First-principles data

According to GGA-PBE, CsK3 (Fm-3m) has a calculated bandgap energy of 0.00 eV.

At the LDA level, gamma-MoC (uniaxially strained by +1% along [0001]) shows a density of states within about 0.2 eV of the Fermi energy of 0.210 states/eV per atom, a mean magnitude of the group velocity on the Fermi surface of 5.626 10⁵ m/s, an E_strained − E_unstrained of 2.413 meV per atom and a uniaxial stress (tension positive) of 8.359 GPa.